First-principles data

Fe impurity in trimolybdenum silicide (Pm3̄n) (rich limits from the elemental reference phases or the onset of spontaneous vacancy formation, neglecting secondary compound phases) was studied in optB86b-vdW on r²SCAN geometries (remark: not checked against measurements), where its Mo-rich equilibrium activation enthalpy of interstitial diffusion, with its most stable site as the zero of energy equals 5.08 eV and its Si-rich equilibrium activation enthalpy of interstitial diffusion, with its most stable site as the zero of energy equals 4.93 eV.

Within DFT (r2SCAN), Ga impurity in zirconium mononitride (Fm3̄m) (rich limits from the elemental reference phases or the onset of spontaneous vacancy formation, neglecting secondary compound phases) (remark: not checked against measurements) is found to have a Zr-rich equilibrium activation enthalpy of interstitial diffusion, with its most stable site as the zero of energy of 8.06 eV and a N-rich equilibrium activation enthalpy of interstitial diffusion, with its most stable site as the zero of energy of 9.17 eV.

Dissolved V in Nb2N (P-31m) (rich limits set by the pure elements or spontaneous vacancies, ignoring other compounds) was studied in optB86b-vdW on r²SCAN geometries (remark: not checked against measurements), where its Nb-rich equilibrium activation enthalpy of interstitial diffusion, with its most stable site as the zero of energy equals 5.66 eV and its N-rich equilibrium activation enthalpy of interstitial diffusion, with its most stable site as the zero of energy equals 7.24 eV.

Within DFT (r2SCAN), Zn impurity in trinickel silicide (Pm3̄m) (rich limits from the elemental reference phases or the onset of spontaneous vacancy formation, neglecting secondary compound phases) (remark: not checked against measurements) is found to have a Ni-rich equilibrium activation enthalpy of interstitial diffusion, with its most stable site as the zero of energy of 5.14 eV and a Si-rich equilibrium activation enthalpy of interstitial diffusion, with its most stable site as the zero of energy of 4.91 eV.

Within PBEsol on r²SCAN geometries, Rh impurity in tantalum mononitride (P6̄m2) (rich limits from the elemental reference phases or the onset of spontaneous vacancy formation, neglecting secondary compound phases) (remark: not checked against measurements) is found to have a Ta-rich equilibrium activation enthalpy of interstitial diffusion, with its most stable site as the zero of energy of 9.74 eV and a N-rich equilibrium activation enthalpy of interstitial diffusion, with its most stable site as the zero of energy of 12.41 eV.

Ga impurity in hafnium mononitride (Fm3̄m) (rich limits from the elemental reference phases or the onset of spontaneous vacancy formation, neglecting secondary compound phases) was studied in DFT (r2SCAN) (remark: not checked against measurements; this route is in doubt), where its Hf-rich equilibrium activation enthalpy of interstitial diffusion, with its most stable site as the zero of energy equals 8.54 eV and its N-rich equilibrium activation enthalpy of interstitial diffusion, with its most stable site as the zero of energy equals 9.00 eV.

Na impurity in tungsten semicarbide (P3̄1m) (rich limits from the elemental reference phases or the onset of spontaneous vacancy formation, neglecting secondary compound phases) was studied in RPBE on r²SCAN geometries (remark: not checked against measurements), where its W-rich equilibrium activation enthalpy of interstitial diffusion, with its most stable site as the zero of energy equals 6.06 eV and its C-rich equilibrium activation enthalpy of interstitial diffusion, with its most stable site as the zero of energy equals 6.12 eV.

Within DFT (r2SCAN), Cu impurity in titanium monosilicide (Pnma) (rich limits from the elemental reference phases or the onset of spontaneous vacancy formation, neglecting secondary compound phases) (remark: not checked against measurements) is found to have a Ti-rich equilibrium activation enthalpy of interstitial diffusion, with its most stable site as the zero of energy of 5.10 eV and a Si-rich equilibrium activation enthalpy of interstitial diffusion, with its most stable site as the zero of energy of 3.49 eV.

V impurity in molybdenum monocarbide (P6̄m2) (rich limits from the elemental reference phases or the onset of spontaneous vacancy formation, neglecting secondary compound phases) was studied in DFT (r2SCAN) (remark: not checked against measurements), where its Mo-rich equilibrium activation enthalpy of interstitial diffusion, with its most stable site as the zero of energy equals 8.18 eV and its C-rich equilibrium activation enthalpy of interstitial diffusion, with its most stable site as the zero of energy equals 8.61 eV.

Within PBEsol on r²SCAN geometries, dissolved Sn in TiC (Fm-3m) (rich limits set by the pure elements or spontaneous vacancies, ignoring other compounds) (remark: not checked against measurements) is found to have a Ti-rich equilibrium activation enthalpy of interstitial diffusion, with its most stable site as the zero of energy of 8.79 eV and a C-rich equilibrium activation enthalpy of interstitial diffusion, with its most stable site as the zero of energy of 9.46 eV.